Within scalar-relativistic ωB97M-V, an isolated pair of neutral Ne and In atoms (lowest electronic state found, head-on collision, by centre-of-mass energy) (remark: not checked against measurements) is found to have a r_min(E = 1 eV) of 2.086 Å, a r_min(E = 3 eV) of 1.788 Å, a r_min(E = 10 eV) of 1.487 Å, a r_min(E = 30 eV) of 1.238 Å, a r_min(E = 100 eV) of 0.973 Å and a r_min(E = 300 eV) of 0.720 Å. lanthanum-doped Hf0.5Zr0.5O2 in the polar Pca2_1 phase, La on 6.25% of cation sites with compensating V_O on 1.56% of O sites ((001) film at -2% biaxial strain, one quasi-random Hf15Zr15La2O63 cell, uniform polarization reversal through the tetragonal structure) was studied in r2SCAN (remark: the same calculation in r2SCAN+rVV10 missed its lab check; the tetragonal structure is distorted; real films switch at far lower fields), where its intrinsic Ec from the steepest slope of the path (forward) equals 17.2 MV/cm and its intrinsic coercive field from the maximum slope of the switching path, backward equals 8.8 MV/cm. Within r2SCAN+rVV10, a short-circuited Mo(110)/Hf0.5Zr0.5O2(001)/Mo(110) capacitor with a polar Pca2_1 film (8 cation planes thick, ordered alloy, bcc Mo strained to fit the film, abrupt single-domain model, polarization counted from cubic fluorite, with Ti in place of all the outermost cations at its top interface, polarized away from the top interface) (remark: not checked against measurements) is found to have an out-of-plane electric field Ez inside the film (negative if antiparallel to P) of 1.3 MV/cm. A hydrogen interstitial in W (Pm-3n) (under 1 bar of H2, if no compound forms) was studied in r2SCAN+rVV10 on rescaled r2SCAN geometries, where its log₁₀ solubility of H (H/host atomic ratio) at 100 °C equals -10.5, its log₁₀ solubility of H (H/host atomic ratio) at 400 °C equals -7.3 and its log₁₀ solubility of H (H/host atomic ratio) at 800 °C equals -5.7. Within DD-RSH-CAM, substitutional gallium on the titanium site in tetragonal BaTiO3 (P4mm) (remark: the perfect host is probably unstable at 0 K) is found to have a shortest Ga–O bond length, q = +1 of 1.85 Å, a Ga off-site displacement, q = +1 of 0.51 Å, a shortest Ga–O bond length, q = -1 of 1.95 Å and a Ga off-site displacement, q = -1 of 0.00 Å. the elementary step MoO2(NH2)Br* → MoO2Br* + NH2* on the Mo/N termination of β-Mo2N(001) was studied in rev-vdW-DF2 (remark: this method puts whole depositions too far uphill), where its reaction energy with each species adsorbed separately equals 0.77 eV. Within RPBE//rev-vdW-DF2, the reaction Ir(C2H4)2(acac)(g) + AlH3(N(CH3)3)(g) → Ir(s) + AlH2(acac)(g) + N(CH3)3(g) + 2 C2H4(g) + 1/2 H2(g) (acac: acetylacetonate) (remark: this method missed its lab check, putting depositions too far uphill) is found to have an electronic contribution to the reaction energy of -1.85 eV, a reaction free energy at 200 °C with each gas at 1 bar of -3.84 eV, a reaction free energy at 300 °C with each gas at 1 bar of -4.21 eV and a reaction free energy at 400 °C with each gas at 1 bar of -4.59 eV. the gas-phase dissociation AlCl2(NMe2)⁻ → AlCl(NMe2)⁻ + Cl was studied in ωB97M-V//ωB97X-D3(BJ) (remark: not checked against measurements), where its ΔE_diss(0 K) equals 3.93 eV.